crystal & space group & system & theory & remark & result & experiment \\
\hline
NaSbTe$_{2}$ & R3m & - & OFR2 & - & formation enthalpy -0.46 eV per atom & - \\
Cd$_{3}$HgZn$_{2}$Te$_{6}$ & Cm & under biaxial strain of +3% in the (100) plane & r2SCAN & - & lowest q = 0 optical phonon frequency ν$_{opt}$ (minus sign if imaginary) 26.68 cm⁻¹ & - \\
Ti2Sn3S10 & P-3m1 & on the lattice of Hf2Sn3S10 & LDA & - & calculated minimum direct energy gap 0.241 eV & - \\
K$_{3}$NaO$_{2}$ & P-4m2 & - & MGGAC & - & calculated bandgap 2.20 eV & - \\
YSc$_{3}$In$_{2}$N$_{6}$ & P2/m & - & r2SCAN & - & atomic volume 12.4 Å^3/atom & - \\
Na$_{3}$InI$_{5}$Cl & P1 & - & PBEsol & doubtful & directional harmonic mean hole mass ⟨1/m$_{h}$*⟩⁻¹ 1.052 mₑ & - \\
SrAl$_{4}$O$_{7}$ (strontium dialuminate) & C2/c & - & HSE06 & - & calculated bandgap 5.55 eV & SrAl4O7 (C2/c): optical gap 5.11 eV (powder, doped with 15% Dy3+, combustion synthesis, UV absorption) \\
Y6BiO12 & R-3 & -2.4% uniaxial strain along [0001] & r2SCAN-L & - & density of states within about 0.4 eV of the Fermi energy 0.602 states/eV per atom & - \\